According to rev-vdW-DF2, PF₂(ads) → PF(ads) + F(ads) on Si-terminated Mo₃Si(110) has a P-F distance in the transition state (breaking bond) of 1.85 Å, a magnitude of the transition state's imaginary frequency (rigid slab) of 185 cm-1, a net Bader charge on the adsorbate in the transition state of -0.84 e and a zero-point correction to the forward barrier of -0.03 eV.

According to LDA, polar orthorhombic (Pca21) HfO₂ with Nd on 12.5% of the cation sites and compensating vacancies on 3.12% of the O sites (no applied stress, random alloy modelled by one Hf₂₈Nd₄O₆₂ SQS, single-domain, axis convention: 1 the longest axis, 3 parallel to P on the fluorite-referenced branch) (remark: not checked against measurements; the polar phase is strongly distorted) has a piezoelectric constant e33 of -0.31 C/m², a piezoelectric constant e31 of 0.10 C/m², a piezoelectric constant e32 of -0.42 C/m², a piezoelectric constant e15 of 0.31 C/m² and a piezoelectric constant e24 of 0.75 C/m².

At the optB88-vdW//r²SCAN+rVV10 level, the reaction O-H* + MoCl5 → O-MoCl4* + HCl at a full inhibitor layer of ethanol (bound by EtOH + OH* → C2H5O* + H2O; 5.4 per nm²), less one molecule per cell, on amorphous Al₂O₃ with 7.2 OH/nm² (1.11 nm² supercell) (remark: not checked against measurements; one patch of a glass that a learned potential made; the slab has a lower form) shows a reaction energy (from the separated reactants to the separated products) of -0.67 eV.

At the r²SCAN on r²SCAN+rVV10 geometries level, B in place of Al paired with O in place of N at the 180° domain wall on (11-20) in wurtzite AlN (the armchair inversion boundary, charge +1, defect at (0.333, 0.667, 0) and (-0.333, 0.333, 0) of the non-polar parent's cell, one defect per 107 Å² of wall) (remark: not checked against measurements; uncorrected for its images' field, which can attract the wall) shows a binding energy to the wall (positive if they attract) of 0.458 eV and a size of its energy difference between the two domains of 0.000 eV.

At the PBE0-D3(BJ) level, the gas-phase reaction MoF4 + H2 → MoHF3 + HF shows a magnitude of the transition state's imaginary frequency of 853 cm-1, a H-H distance in the transition state (breaking bond) of 0.925 Å, a Mo-F distance in the transition state (breaking bond) of 2.063 Å, a F-H distance in the transition state (forming bond) of 1.336 Å and a Mo-H distance in the transition state (forming bond) of 1.850 Å.

At the harmonic transition-state theory on optB88-vdW//rev-vdW-DF2 level, the IrSi(011) surface reaction SiCl₃OC(CH₃)(CHC(CH₃)(O)) → SiCl₂OC(CH₃)(CHC(CH₃)(O)) + Cl (all species adsorbed, Si termination, axes b < a < c) (remark: the same calculation in rev-vdW-DF2 missed its lab check on barriers) shows a log10 of the backward rate constant in s⁻¹ (300 °C, per site at unit coverages) of -4.1 and a log10 of the reaction probability per collision from the gas (300 °C) of 0.0.

According to r²SCAN on r²SCAN+rVV10 geometries, a surface O atom (bonded to 2 Ir, and to Si of the adsorbate; 0.5 Å above the adsorbate-free surface's top heavy atom) beside reacted SiH4 (split into SiH2 (on Ir and O) and 2 × H (on Ir)) on Ir(111) surface with a 1/4 ML (2×2) oxygen overlayer in fcc hollow sites (at a coverage of 0.98/nm²) (remark: other products may be lower) has a Bader charge of O (ground state) of -1.23 e and a Bader charge of O (with the core hole, counting its charge) of -0.85 e.

At the r2SCAN level, an O atom (of a hydroxyl; neighbours Ga at 2.01 Å (which has 5 O), Ga at 2.07 Å (5 O); H at 0.974 Å; 0.97 Å from the defect) at interstitial H (charge +1; as a hydroxyl; nearest metals Ga at 2.5 Å, Ga at 2.6 Å, Ga at 2.6 Å, Ga at 3.2 Å and Ga at 3.3 Å) in non-crystalline Ga₂O₃ (remark: not checked against measurements; a learned potential made the glass; without the cell's charged background, about 0.2 eV higher per unit of positive charge; with the core hole its sign may differ) shows an initial-state O 1s binding-energy shift (relative to its element's mean in the defect-free film) of 0.77 eV and an initial-state O 1s binding-energy shift (relative to the same atom without the defect) of 0.98 eV.